{"formula": "tetragonal Sr₂Ir₂GaSn", "sg": "P4mm", "xc": "DFT-PBEsol", "minimum optical phonon frequency ω_min at the Γ point (imaginary modes negative) [1/cm]": 81.06, "basal-plane resistivity due to electron-phonon scattering at 300 K [μΩ-cm]": 52.08, "c-axis electron-phonon resistivity at 300 K [μΩ-cm]": 49.68, "EPC constant λ": 0.366, "electron mean free path at 300 K [nm]": 4.861}
{"formula": "trigonal NbHfC", "sg": "P3m1", "xc": "DFT-HSE06", "theoretical bandgap energy [eV]": 0.0}
{"formula": "cubic La₃CSb", "sg": "Pm3̄m", "xc": "DFT-r2SCAN", "E_f [eV per atom]": -0.7}
{"formula": "tetragonal ScHfAu₄", "sg": "P4/mmm", "xc": "DFT-PBEsol", "minimum optical phonon frequency ω_min at the Γ point (imaginary modes negative) [1/cm]": 65.12, "basal-plane resistivity due to electron-phonon scattering at 300 K [μΩ-cm]": 11.76, "c-axis electron-phonon resistivity at 300 K [μΩ-cm]": 117.1, "EPC constant λ": 0.177, "electron mean free path at 300 K [nm]": 14.47}
{"formula": "trigonal Cs₂PbF₆", "sg": "P3̄m1", "case": "P = 1.5 GPa", "xc": "DFT-PBEsol", "minimum optical phonon frequency ω_min at the Γ point (imaginary modes negative) [1/cm]": 62.98, "orientationally averaged electronic relative permittivity εr,∞": 2.580, "n∞ (orientational average)": 1.606, "birefringence (ne − no)": -0.028}
{"formula": "P2Se3", "sg": "P-3m1", "xc": "rev-vdW-DF2", "remark": "without LO-TO splitting", "highest Γ-point phonon frequency [1/cm]": 355}
{"formula": "BiSbO3", "sg": "Pna21", "xc": "DFT-PBEsol", "theoretical bandgap energy [eV]": 2.2}
{"formula": "orthorhombic Sn₂S₃Se", "sg": "Pmn2₁", "xc": "SCAN+rVV10", "average volume per atom [Å^3/atom]": 24}
{"formula": "orthorhombic HfGe₂TiO₈", "sg": "Cmm2", "xc": "HSE06+BSE", "binding energy of the lowest zero-momentum exciton [eV]": 0.703, "refractive index at 589 nm including excitonic effects": 2.230}
{"formula": "monoclinic VNi", "sg": "P2₁/m", "case": "under uniaxial strain of +1.6% in the [010] direction", "xc": "DFT (LDA)", "D(E) averaged from about 0.2 eV below to about 0.2 eV above EF [states/eV per atom]": 1.204, "⟨vF⟩ [10⁵ m/s]": 2.572, "ΔE vs. the undeformed cell [meV atom⁻¹]": 2.755, "σ (uniaxial, tension positive) [GPa]": 4.978}
{"formula": "Heusler NbCo₂Al", "case": "(001)-plane biaxial strain: +0.8%", "xc": "DFT-r2SCAN", "minimum optical phonon frequency ω_min at the Γ point (imaginary modes negative) [1/cm]": 218.8}
{"formula": "rhombohedral K₂Na₂HgAs₂", "sg": "R3̄m", "xc": "DFT-PBEsol", "remark": "doubtful: two programs disagree under PBEsol", "Hill-averaged Poisson ratio": 0.335, "transverse wave speed cT in a polycrystalline solid [km/s]": 1.409, "Debye temperature from elastic constants [K]": 146.8}